Calculated properties

We ran optB88-vdW on rev-vdW-DF2 geometries on an ordered monolayer of the phosphonic acid C11H25O3P (R-PO(OH)2 → RPO3H* + ½ H2, R = undecyl) on bare Ag(111) (3.97 molecules per nm², 2 per cell) (remark: not checked against measurements; noisy by about 0.05 eV) and found that its substrate work function before coating is 4.81 eV.

When an ordered monolayer of the thiol C12H26S (R-SH → RS* + ½ H2, R = dodecyl) on bare Al(111) (4.15 molecules per nm², 2 per cell) is calculated with rev-vdW-DF2 (remark: not checked against measurements), the substrate work function before coating is 4.23 eV.

When an ordered monolayer of the alcohol C8H18O (R-OH → RO* + ½ H2, R = octyl) on bare Au(111) (5.49 molecules per nm², 2 per cell) is calculated with optB88-vdW on rev-vdW-DF2 geometries (remark: not checked against measurements; noisy by about 0.05 eV; without the herringbone reconstruction), the substrate work function before coating is 5.49 eV.

We ran BEEF-vdW on rev-vdW-DF2 geometries on an ordered monolayer of the phosphonic acid C4H11O3P (R-PO(OH)2 → RPO3* + H2, R = butyl) on adsorbate-free NiAl(110) (3.46 molecules/nm², 2 per cell) (remark: not checked against measurements) and found that its substrate work function before coating is 4.91 eV.

We ran rev-vdW-DF2 on an ordered monolayer of the amine C6H7N (R-NH2 → RNH2*, R = phenyl) on clean Ti(0001) (3.85 molecules/nm², 2 per cell) (remark: not checked against measurements; r2SCAN+rVV10's magnetism here may be an artefact) and found that its substrate work function before coating is 4.58 eV.

When an ordered monolayer of the amine C6H7N (R-NH2 → RNH2*, R = phenyl) on bare Ir(111) (3.93 molecules per nm², 2 per cell) is calculated with optB88-vdW on rev-vdW-DF2 geometries (remark: not checked against measurements; noisy by about 0.05 eV), the substrate work function before coating is 5.77 eV.

When an ordered monolayer of the sulfonic acid C4H10O3S (R-SO3H → RSO3* + H*, R = butyl, H* on a surface anion) on adsorbate-free RuO₂(110) (3.4 molecules/nm², 2 per cell) is calculated with optB88-vdW on rev-vdW-DF2 geometries (remark: not checked against measurements; r2SCAN+rVV10's magnetism here may be an artefact; noisy by about 0.05 eV), the substrate work function before coating is 5.76 eV.

When an ordered monolayer of the carboxylic acid C19H38O2 (R-COOH → RCOO* + ½ H2, R = octadecyl) on bare Pd(111) (5.09 molecules per nm², 1 per cell) is calculated with optB88-vdW on rev-vdW-DF2 geometries (remark: not checked against measurements; r2SCAN+rVV10's magnetism here may be an artefact; noisy by about 0.05 eV), the substrate work function before coating is 5.60 eV.